Calculated properties

- Sr2BiNbO6 in P4mm: r2SCAN meta-GGA m*_DOS (electrons) 6.1 m_e, conduction band effective density of states Nc at room temperature 3.8e+20 cm^-3, splitting between the lowest and second-lowest conduction bands 0.05 eV, mh* 0.58 m_e, hole DOS mass mdh 1.9 m_e, effective density of states at the valence band edge at room temperature 6.6e+19 cm^-3
- NaBiTe2 in R-3m: r2SCAN+rVV10 m*_DOS (electrons) 0.25 m_e, conduction band effective density of states Nc at room temperature 3.1e+18 cm^-3, splitting between the lowest and second-lowest conduction bands 0.61 eV, mh* 0.70 m_e, hole DOS mass mdh 4.2 m_e, effective density of states at the valence band edge at room temperature 2.1e+20 cm^-3